Task: estimate the rev-vdW-DF2 result for Ir(cyclo[C(CH2)CHCHCHCH])(cod) adsorbed on Ir(100) (cod: 1,5-cyclooctadiene) (remark: an adsorbate's ring lies on the surface, and has nearly left its metal).
Answer: Bader net charge Q_ads -0.07 e, work function shift on adsorption at 1 adsorbate per 1.86 nm² -1.27 eV and highest harmonic wavenumber of the adsorbate 3108 cm⁻¹